First-principles data

HSE06+D3(BJ) predicts that a sheet of W<sub>2</sub>S<sub>3</sub>Te [C2/m] (2L) has an electron effective mass of 0.40 m_e.